crystal	system	theory	remark	result
elementary step CH₃CH(CH₃)OH* + * → CH₃C(CH₃)OH* + H* on Cu(111)	-	rev-vdW-DF2	not checked against measurements	reaction energy with each species adsorbed separately 0.96 eV
reaction of adsorbed Zn(C₂H₅)₂ with adsorbed MoF₆ to form adsorbed Zn(C₂H₅)₂F and MoF₅ on Mo(110)	-	rev-vdW-DF2	this method puts whole depositions too far uphill; an adsorbed state has a lower form, perhaps behind a barrier; a bond is so stretched that an adsorbate may be little more than its pieces	reaction energy with each species adsorbed separately -1.67 eV
non-crystalline SiOₓ of composition x = 1.5 (Si₄₄O₆₆ cell)	reaction Si-O + H2O → Si-OH + H-O of one molecule with one Si-O bond, at one 1.6 Å bond picked as typical, with the attacked Si bonded to 4 O, and the leaving O to 2 Si at an angle of 156° to the bond	PBE0-D3(BJ) on r2SCAN+rVV10 geometries	the same calculation in r2SCAN+rVV10 missed its lab check on reaction energies; the glass is a bond-switching model; the attacked bond doesn't fully break	product-state energy with the free molecule plus empty glass as the zero of energy (negative = more stable) 0.44 eV
SiHF* → SiF* + H* on Ni/Si-terminated NiSi(111)	-	optB88-vdW//rev-vdW-DF2	not checked against measurements	reaction energy with each species adsorbed separately -0.66 eV
dissociation of adsorbed RuH(PF₃)₂ into Ru(PF₃)₂* and H* on Al-terminated RuAl(100)	-	RPBE//rev-vdW-DF2	this method puts whole depositions too far uphill	reaction energy with each species adsorbed separately 0.27 eV
SiHCl₂(ads) → SiHCl(ads) + Cl(ads) on Ni-terminated δ-Ni₂Si(100) (axes b < a < c)	-	rev-vdW-DF2	not checked against measurements	reaction energy with each species adsorbed separately -0.06 eV
α-cristobalite SiO₂(101) surface with 4.9 single silanols/nm²	etch step (*O)3Sn(OH) + HF(g) + H2O(g) → (*O)3SnF + H2O(g) + H2O(g) (HF replacing OH, with H2O as the proton's relay; Sn in place of the reacting Si atom), 1.63 nm² cell	HSE06-D3(BJ)//r2SCAN+rVV10 with a CCSD(T) cluster correction	not checked against measurements	overall reaction energy (isolated reactants to isolated products) -0.08 eV; ΔE (separated reactants → adsorbed products) -1.36 eV; product desorption energy (total for both gas molecules) 1.28 eV
elementary step CH₂CNHCH₂* + * → CH₂CNHCH* + H* on Ru(0001)	-	rev-vdW-DF2	not checked against measurements	reaction energy with each species adsorbed separately -0.12 eV
reaction NH2* → NH* + H* on Si-terminated ZrSi2(021) (axes c < a < b)	-	optB88-vdW//rev-vdW-DF2	not checked against measurements	reaction energy with each species adsorbed separately -0.13 eV
bare Rh(111) facet	reaction Cl* + H* → HCl (ligand's removal by adsorbed hydrogen; following HCl → Cl* + H*), 0.99 nm² cell	r2SCAN+rVV10	not checked against measurements; r2SCAN+rVV10's magnetism here may be an artefact	net reaction energy to the desorbed, separated products 2.12 eV; ΔEr to the adsorbed product state, prior to desorption 1.69 eV; E_des (product) 0.43 eV
acac_ad + HCOOH_ad → Hacac_ad + HCOO_ad on the (211) surface of Ir	Hacac: acetylacetone (enol), acac: acetylacetonate	r2SCAN+rVV10//rev-vdW-DF2	not checked against measurements	reaction energy with each species adsorbed separately -0.70 eV
splitting of chemisorbed SiCl₃I into adsorbed SiCl₂I and a chlorine adatom on Si-terminated WSi₂(112) with the tetragonal structure	-	rev-vdW-DF2	not checked against measurements	reaction energy with each species adsorbed separately -1.58 eV
H-capped germanium (100)-(2×1) surface, one H on each atom of the dimers	reaction Ge-H* + GeH4 → Ge-GeH3* + H2, 1.28 nm² cell	r2SCAN+rVV10	not checked against measurements; other bonds change too	ΔEr for forming the adsorbed products from the non-interacting reactants -0.46 eV; overall reaction energy, separated reactants to separated products -0.43 eV; byproduct desorption energy, E_des 0.03 eV
amorphous Si₃N₄ film surface with NH₂ and NH site densities of 4.3 and 4.3 nm⁻², respectively	reaction [C2H3O2]* + HfCp2Cl2 → Cl* + [C2H3O2]Hf(C5H5)2Cl (HfCp2Cl2 = dichlorobis(cyclopentadienyl)hafnium) at a full inhibitor layer of acetic acid (bound by AcOH + NH2* → C2H3O2* + NH3; 4.3 per nm²), 1.16 nm² cell	HSE06-D3(BJ)//r2SCAN+rVV10	not checked against measurements; its edge-sharing tetrahedra may be unusually reactive; one patch of a glass that a learned potential made; the slab has a lower form	overall reaction energy, separated reactants to separated products 1.54 eV
dissociation of adsorbed Al(C₂H₅)I₂ into Al(C₂H₅)I* and I* on Al-terminated Al₃Ti(110)	-	r2SCAN+rVV10//rev-vdW-DF2	this method puts whole depositions too far uphill	reaction energy with each species adsorbed separately 0.01 eV
*CH₂ → *CH + *H on C54-TiSi₂(111) (Si-terminated)	-	optB88-vdW//rev-vdW-DF2	not checked against measurements	reaction energy with each species adsorbed separately -0.02 eV
otherwise clean (2×1)-Si(001) with a lone P atom right below the active site	reaction PH2* → PH* + H* (decomposition of an adsorbed fragment; the group's H moves to a surface Si atom that is two bonds from its site, and its P atom bonds to a surface Si atom that is two bonds from its site) at the two atoms of one dimer (Si-PH2 and Si-H), 2.36 nm² cell	rev-vdW-DF2//r2SCAN+rVV10	not checked against measurements; a bare dimer is flat rather than buckled in some state	reaction energy, E(products) − E(reactants) -0.13 eV; E_rxn to the product, at the best site located -0.77 eV
non-crystalline Al₂O₃ with 7.2 surface OH groups per square nanometer	reaction O-H* + HfCp(OMe)3 → O-Hf(OMe)3* + CpH (HfCp(OMe)3 = (cyclopentadienyl)trimethoxohafnium), 1.11 nm² cell	HSE06-D3(BJ)//r2SCAN+rVV10	not checked against measurements; one patch of a glass that a learned potential made; other bonds change too; the slab has a lower form	ΔEr for forming the adsorbed products from the non-interacting reactants -2.94 eV; overall reaction energy, separated reactants to separated products -2.19 eV; byproduct desorption energy, E_des 0.75 eV
hydroxylated anatase TiO₂(001) with 4.7×10¹⁴ cm⁻² terminal OH groups	reaction O-H* + TiCl4 → O-TiCl3* + HCl (first ligand exchange), 1.28 nm² cell	HSE06-D3(BJ)//r2SCAN+rVV10	not checked against measurements	E(separated products, best site found) − E(separated reactants) -0.62 eV
reaction AlH2(acac)* → AlH(acac)* + H* on Al-terminated θ-CuAl2(001)	acac: acetylacetonate	optB88-vdW//rev-vdW-DF2	this method puts whole depositions too far uphill; the surface itself rearranges	reaction energy with each species adsorbed separately 0.09 eV
TiN(100) (clean surface)	reaction InMe3 → C3H8In* + H* (by C-H scission, on the surface's metal atoms; InMe3 = trimethylindium), 1.16 nm² cell	r2SCAN+rVV10	not checked against measurements	ΔEr for forming the adsorbed products from the non-interacting reactants -0.53 eV
the reaction cyclo[CH(SiCl2)CHCHCHCH]* → (Cp)* + SiCl2* on Si-terminated CoSi2(111)	-	rev-vdW-DF2	not checked against measurements	reaction energy with each species adsorbed separately 0.05 eV
otherwise H-covered Si(001)-2×1	reaction SnH3* + H* → SnH2* + H2(g) (elimination from an adsorbed fragment; the group's H leaves with the other site's H) at the two atoms of one dimer (Ge-SnH3 and Ge-H), 2.36 nm² cell	rev-vdW-DF2//r2SCAN+rVV10	not checked against measurements; the path's product lies well above the lowest	E(separated products) − E(initial state) 1.39 eV; reaction energy (to the adsorbed products, before desorption) 1.33 eV; energy cost of releasing the product molecule from the surface into the gas phase 0.07 eV
stepped 4H-SiC(0001) surface with bilayer steps, H-terminated except at the reaction site	reaction SiCl2(g) → SiCl2* (addition to dangling bonds; the Si atom bridges the two sites) at an atom of a step's edge and a top atom bonded to it (bare C and bare Si), 2.62 nm² cell	ωB97M-V//r2SCAN+rVV10	not checked against measurements	reaction energy from separated reactants to product -2.11 eV
hydroxylated wurtzite ZnO(0001), with 5.6 bridging OH per nm²	reaction O-H* + HfCl4 → O-HfCl3* + HCl (first ligand exchange), 1.08 nm² cell	r2SCAN+rVV10	not checked against measurements; the polar slab has an unscreened field	reaction energy ΔE, separated reactants → separated products -2.03 eV; E(separated products, best site found) − E(separated reactants) -2.39 eV
clean AlAs(110) surface	reaction Be (adatom) + Al (top layer) → Be (top layer) + Al (adatom) (an adatom's exchange into the top layer), 1.36 nm² cell	RPBE//r2SCAN+rVV10	not checked against measurements	reaction energy, E(products) − E(reactants) -0.28 eV
non-crystalline HfO₂ with 6.7 surface OH groups per square nanometer	reaction [CHO2]* + HfCl4 → Cl* + [CHO2]HfCl3* at a full inhibitor layer of HCOOH (bound by HCOOH + OH* → CHO2* + H2O; 6.7 per nm²), less one molecule per cell,, 1.19 nm² cell	r2SCAN+rVV10	not checked against measurements; in the adsorbed product the ligand only bridges to the surface; one patch of a glass that a learned potential made; other bonds change too	ΔEr for forming the adsorbed products from the non-interacting reactants -1.34 eV
W(110) with a (2×1) overlayer of 0.5 ML O in threefold hollow sites	reaction H2 → H* + H* (on the surface's metal atoms), 1.13 nm² cell	optB88-vdW//r2SCAN+rVV10	not checked against measurements	ΔEr for forming the adsorbed products from the non-interacting reactants -0.78 eV
the reaction Co(CH3CH(CH2)NC(CH3)NCH(CH3)CH3)* → Co* + CH3CH(CH2)NC(CH3)NCH(CH3)CH3* on Al/Co-terminated CoAl(110)	-	r2SCAN+rVV10//rev-vdW-DF2	this method puts whole depositions too far uphill; the energy of spin polarization is rev-vdW-DF2's; the program warned about an electronic state; the slab's lower magnetic state isn't used	reaction energy with each species adsorbed separately -0.47 eV
H-terminated Si(001)-(2×1) except at the reaction site	reaction Br* + H* → HBr(g) (recombinative desorption) at neighbouring atoms of two dimers in one row (Si-Br and Si-H), 2.36 nm² cell	rev-vdW-DF2//r2SCAN+rVV10	not checked against measurements	net reaction energy to the desorbed, separated products 3.17 eV; ΔEr to the adsorbed product state, prior to desorption 2.77 eV; E_des (product) 0.40 eV
amorphous La2Si2O7	reaction Si-O + H2O → Si-OH + H-O of one molecule with one Si-O bond, at one 1.6 Å bond picked as typical, with the attacked Si bonded to 4 O, and the leaving O to 1 Si and 2 La at angles of 124° and 134° to the bond	rev-vdW-DF2 on r2SCAN+rVV10 geometries	the same calculation in r2SCAN+rVV10 missed its lab check on reaction energies; a learned potential made the glass; other bonds change too; the search is unsure in glasses with a metal	product-state energy with the free molecule plus empty glass as the zero of energy (negative = more stable) 0.43 eV
H-free a-SiO_xC_y with 9 at.% C (cell composition Si₄₂C₁₀O₆₄)	reaction Si-O + HF → Si-F + H-O of one molecule with one Si-O bond, at one 1.68 Å bond picked for a low product, with the attacked Si bonded to 3 O and 1 C, and the leaving O to 2 Si at an angle of 125° to the bond	r2SCAN+rVV10	this method missed its lab check on reaction energies; the glass is a bond-switching model	product-state energy with the free molecule plus empty glass as the zero of energy (negative = more stable) -1.91 eV